Calculations on the 17 non-hydroxyl O atoms (those within 4 Å of the defect) at an O vacancy holding two H (charge +2; as one H on metal and a hydroxyl; the missing O was bonded to 2 In and 2 Zn; nearest metals In at 2.0 Å, In at 2.2 Å, Zn at 2.2 Å, Zn at 2.3 Å and Ga at 3.4 Å) in amorphous InGaZnO4 of low density (5.24 g/cm³) with r2SCAN meta-GGA (remark: not checked against measurements; a learned potential made the glass; without the cell's charged background, about 0.2 eV higher per unit of positive charge) yield an average defect-induced change in the initial-state O 1s binding energy of the same atoms of 0.25 eV.
With HSE06-D3(BJ) on r2SCAN+rVV10 geometries, we obtain for one H2O molecule on free-standing pristine hexagonal bilayer SiO2 (in its well within the opening) a theoretical E_g at Γ (84-atom periodic sheet) of 7.35 eV.